DFT results

Within r2SCAN+rVV10, the etch step (*O)3Si(CH3) + Cl(g) → (*O)3Si(CH2•) + HCl(g) (Cl• taking H) on α-cristobalite SiO$_2$(101) surface with 4.9 single silanols/nm² (periodic slab with a lateral area of 1.63 nm²) is found to have a highest occupied level of the slab (before the step, relative to vacuum) of -7.98 eV, a lowest unoccupied level of the slab (before the step, relative to vacuum) of -1.35 eV and a change in the cell's outward dipole (at the transition state, from the surface before the step) of -0.18 e Å.
The etch step Cl2(g) → Cl (on the site's neighbour Si and the site's own Sn) + Cl (on the site's own Sn), with the surface's Si-Sn (the named bond) parted (the first reaction of Cl2 near the Sn-Si back bond of (*Si)2SnCl2; once the site has reacted with 1 Cl2; Sn in place of the reacting Si atom) on (2×1)-reconstructed Si(100) surface with each dimer atom capped by a single Cl (periodic slab with a lateral area of 1.18 nm²) was studied in r2SCAN+rVV10 (remark: includes the strain of a crowded layer; its k-points omit Γ, so the gap may be too wide), where its highest occupied level of the slab (before the step, relative to vacuum) equals -6.19 eV and its lowest unoccupied level of the slab (before the step, relative to vacuum) equals -4.85 eV.
The etch step (*Si)GeF3 + *Ge-F → *Si + *Ge + GeF4(g) (GeF4 leaving, with a neighbour's F; once the site has reacted with 2 F2) on F-terminated Si$_{0.5}$Ge$_{0.5}$(100)-(2×1) with one F per dimer atom (at the Ge that starts bonded to F at 1.70, F at 1.76, F at 1.76, F at 2.27 and Si at 2.37 Å, whose 2.37 Å bond breaks, 1.22 nm² cell) was studied in r2SCAN+rVV10 (remark: its k-points omit Γ, so the gap may be too wide; one random arrangement of the alloy), where its highest occupied level of the slab (before the step, relative to vacuum) equals -7.29 eV and its lowest unoccupied level of the slab (before the step, relative to vacuum) equals -5.63 eV.
The etch step (*N)SiF3 + HF(g) + HF(g) → *NH + HF(g) + SiF4(g) (HF breaking the last Si-N back bond, with a second HF as the proton's relay; once the site has reacted with 2 HF) on β-Si3N4(0001) with 6.0 F and 6.0 NH per nm² (1.50 nm² cell) was studied in r2SCAN+rVV10 (remark: one edge is a state of the slab's back), where its highest occupied level of the slab (before the step, relative to vacuum) equals -6.38 eV, its lowest unoccupied level of the slab (before the step, relative to vacuum) equals -1.76 eV, its highest occupied level of the slab (after the step, with any gaseous product gone, relative to vacuum) equals -6.08 eV and its lowest unoccupied level of the slab (after the step, with any gaseous product gone, relative to vacuum) equals -1.47 eV.
The etch step (*Ge)2(*GeH)Ge• + CH3F(g) → (*Ge)2(*GeH)GeF + CH3(g) (the dangling bond taking F from CH3F) on (2×1)-reconstructed Ge(100) surface with each dimer atom capped by a single H (periodic slab with a lateral area of 1.28 nm²) was studied in r2SCAN+rVV10 (remark: its k-points omit Γ, so the gap may be too wide), where its highest occupied level of the slab (before the step, relative to vacuum) equals -4.93 eV, its lowest unoccupied level of the slab (before the step, relative to vacuum) equals -4.18 eV and its highest occupied level of the slab (after the step, with any gaseous product gone, relative to vacuum) equals -5.22 eV.
Within r2SCAN+rVV10, the reaction O-H* + (O)2Ti(OiPr)2* → (O)3Ti(OiPr)* + iPrOH (later ligand exchange; following O-H* + Ti(OiPr)4 → O-Ti(OiPr)3* + iPrOH and then O-H* + O-Ti(OiPr)3* → (O)2Ti(OiPr)2* + iPrOH; the grafted Ti is bonded to two O and one OH of the surface) on hydroxylated α-Al$_2$O$_3$ (0001) with a bridging OH density of 15.3 nm⁻² (periodic cell with a 1.37 nm² cross section) is found to have a highest occupied level of the slab (after the step, with any gaseous product gone, relative to vacuum) of -5.73 eV, a lowest unoccupied level of the slab (after the step, with any gaseous product gone, relative to vacuum) of -1.18 eV and a change in the cell's outward dipole (after the step, with any gaseous product gone, from the surface before the step) of 0.05 e Å.